crystal, case, theory, remark, result
otherwise H-terminated Ge(110), "band of the twist of SiH2 bonded to Ge and Si (mixed with the rock of SiH3 bonded to Si; one mode per cell) at the reacting site after the step Si2H6(g) → Si2H5* + H* (at two bonded surface atoms (bare Ge and bare Ge)), A_cell = 1.4 nm²", DFT (PBEsol), the product may have lower forms, ω_harm 657 cm-1
β-Si₃N₄(0001) surface terminated with 6.0 NH₂ and 6.0 NH per nm², "band of the rock of NH2 bonded to Si (one mode per cell) at the reacting site after the step N-H* + SiH3(NiPr2) → N-SiH3* + HNiPr2, A_cell = 1.5 nm²", DFT (PBEsol), "such values missed their lab check in r2SCAN+rVV10; the product may have lower forms; less sure, as it couples to atoms that were held", ω_harm 846 cm-1
hydroxylated alpha-Al₂O₃ (0001) carrying 15.3 × 10¹⁴ bridging OH/cm², "band of the bend of OH bonded to two Al (the 3rd highest in wavenumber of 3 such; one mode per cell) at the reacting site after the step O-H* + Hf(OMe)4 → O-Hf(OMe)3* + MeOH, A_cell = 1.4 nm²", rev-vdW-DF2, such values missed their lab check in r2SCAN+rVV10; the product may have lower forms, ω_harm 1006 cm-1
Si(100)-2×1 saturated with one NH₂ and one H per dimer (NH₂ groups aligned on one side of the row), "band of the Si-H stretch of SiH bonded to three Si (4 modes per cell), A_cell = 1.2 nm²", DFT (PBEsol), -, harmonic band position averaged over modes with intensities as weights 2066 cm-1